- Cl diffusion along the Σ19 (331)[1-10] symmetric tilt grain boundary in fcc Cu: DFT (r2SCAN) (remark: this method missed its lab check) activation energy including any defect formation (along [1-10]) 0.93 eV, activation energy including any defect formation (along [11-6]) 1.10 eV, activation energy in the easiest direction minus the bulk's -0.52 eV, activation energy in the easiest direction minus the bulk's, plus the segregation energy -1.54 eV
- In_5 cluster supported on bare rutile TiO2(110), lowest form found, unreacted with the surface: rev-vdW-DF2 (remark: the same calculation in r2SCAN+rVV10 missed its lab check; a larger cell may hold a lower, longer shape; the program warned about an electronic state; depends on the slab's thickness) energy to detach one atom as an isolated adatom -0.62 eV
- Co(CO)3(NO)* → Co(CO)2(NO)* + CO* over CoAl(110) terminated by Al and Co, CH3CH(CH2)CH3 precoverage 2.2 nm⁻², 0.91 nm² cell: harmonic transition-state theory on optB88-vdW//rev-vdW-DF2 (remark: the same calculation in rev-vdW-DF2 missed its lab check on clean surfaces' barriers; an adsorbed state may be short-lived; it may split as it lands; the saddle is mainly another motion than the bond's breaking; may be too fast, as any rise to the separated fragments isn't counted) log10 of the forward rate constant in s⁻¹ (200 °C) 12.6, log10 of the forward rate constant in s⁻¹ (300 °C) 12.6, log10 of the forward rate constant in s⁻¹ (400 °C) 12.6
- bare Si0.5Ge0.5(100), with buckled dimers (p(2×2)), F atom (bonded to Si of the surface; F-surface Si 1.61 Å) of reacted XeF2 (split into Xe (with no bond to the surface) and 2 × F (on Si)), coverage 0.82 per nm²: HSE06 ΔSCF on r²SCAN+rVV10 geometries (remark: not checked against measurements; one random arrangement of the alloy; other products may be lower) core-level F 1s binding-energy shift (relative to F bonded to Xe in gaseous XeF2) -0.94 eV
- zinc-blende GaAs (space group F-43m, no. 216), Pd_Ga, charge -1, spin 1, about C3v symmetry, nucleus: Pd with 4 As at 2.44 to 2.46 Å, part of the defect and with the most spin: hybrid DFT (HSE06) (remark: the ground state is unsure; sensitive to the k-mesh) net spin on the atom (in its Voronoi cell) 0.720 electrons, net s spin on the atom (in its PAW sphere) -0.001 electrons, net p spin on the atom (in its PAW sphere) 0.036 electrons, net d spin on the atom (in its PAW sphere) 0.541 electrons
- γ-InSe (R3m) with Cl on 3.12% of the Se sites (5.3×10²⁰ cm⁻³), bulk layered crystal, periodic array of neutral dopants, site beside 3 In (in its layer's upper half, along z), at the undoped r2SCAN+rVV10 lattice, no spin-orbit coupling: LAK on r²SCAN+rVV10 geometries (remark: the same calculation in HSE06 missed its lab check) calculated change in the band gap (undoped host with as many electrons in jellium) 0.000 eV
- Ta3N5 (space group Cmcm), Bi on Ta's site, on the 4c site with 6 N neighbours at a mean 2.08 Å: hybrid DFT (HSE06) highest stable charge 4 e, lowest stable charge -2 e
- Si(111), with one H on each top Si atom, etch step (*Si)SiI3 + HI(g) → *SiH + SiI4(g) (HI breaking the last Si-Si back bond; once the site has reacted with 2 HI), 1.15 nm² cell: HSE06-D3(BJ)//r²SCAN+rVV10 (remark: not checked against measurements; may include the relief of strain in an etched pit; other bonds change too; the product probably lies well above its usual form) reaction energy (from the separated reactants to the separated products) -0.09 eV
- 4H-SiC, C_i–P_C, on the hexagonal site of C, net spin 0 μB at charge +1 and 1 μB at charge 0: hybrid DFT (HSE06) (remark: may be a broken-symmetry spin state; it has rearranged away from the named sites; such energies were too low in their lab check) vertical emission energy if radiative (electron capture at charge +1) 0.42 eV, vertical photoionization energy (electron release from charge 0) 2.21 eV, vertical emission energy if radiative (hole capture at charge 0) 0.93 eV, vertical photoionization energy (hole release from charge +1) 2.72 eV
- amorphous multicomponent oxide with In, Ga and Zn cations in a mole ratio of 1:4:1, O atom (bonded to 2 Ga and 1 Zn; 3.69 Å from the defect) at an O vacancy holding one H (charge -1; as H on metal; the missing O was bonded to 1 In, 1 Ga and 1 Zn; nearest metals Zn at 2.2 Å, Ga at 2.2 Å, In at 2.5 Å, Ga at 2.8 Å and Zn at 3.1 Å): LAK on r²SCAN geometries (remark: such values missed their lab check; a learned potential made the glass; it may ionize in a larger cell; metals trap two of the electrons, and in HSE06 such forms are almost never as stable as charge +1) quadrupole coupling C_Q of ¹⁷O 5.74 MHz
- Al3Ir (space group P63/mmc), interstitial O next to a vacancy of Ir: r²SCAN + defect scattering theory (remark: not checked against measurements; the lattice has imaginary phonons in one or more functionals; a host atom left its site as it relaxed; may depend on the cell's size) residual resistivity in the dilute limit (averaged over directions) 91.9 μΩ cm per at.%, residual resistivity in the dilute limit (along a) 90.4 μΩ cm per at.%, residual resistivity in the dilute limit (along c) 94.9 μΩ cm per at.%
- rhombohedral GaInZnO4 (space group R3m, no. 160), Al_Ga, ordered model, neutral, 1e20 defects/cm³: PBEsol (partly with r²SCAN force constants) + T-matrix and Boltzmann transport (remark: the same calculation in r2SCAN missed its lab check; the real, disordered material conducts heat much less well) mean phonon-defect scattering rate from the force-constant change alone (3 THz) 3.1 ns⁻¹
- O solute at the Σ5(310)[001] STGB in fcc Ir, one solute atom per 0.94 nm²: DFT (r2SCAN) (remark: not checked against measurements) free-surface segregation energy from a substitutional site in bulk Ir (negative if bound) (solute left where the cleavage finds it) -4.12 eV
- hydroxylated monoclinic HfO2(-111) slab carrying 2.3 bridging and 2.3 terminal OH groups per square nanometer, band of the bend of OH bonded to Hf (one mode per cell) at the reacting site before the step O-H* + InMe3 → O-InMe2* + CH4, 1.3 nm² cell: r²SCAN+rVV10 (remark: such values missed their lab check in r2SCAN+rVV10) harmonic wavenumber 689 cm-1
- bare bixbyite In2O3(111), I atom (bonded to 2 In of the surface) of reacted SiH2I2 (split into H2ISi (on O) and I (on In)), coverage 0.56 per nm²: PBEsol ΔSCF on r²SCAN+rVV10 geometries (remark: not checked against measurements; other products may be lower) core-level I 3d5/2 binding-energy shift (relative to I bonded to Si in gaseous SiH2I2) -2.03 eV
- monoclinic (P21/c) HfO2 with Nd on 6.25% of the cation sites and compensating vacancies on 1.56% of the O sites, clamped to the polar phase's (111) plane at +2% biaxial strain, in its own lowest orientation, one quasi-random Hf30Nd2O63 cell: r²SCAN+rVV10 mean bond length of Nd 2.326 Å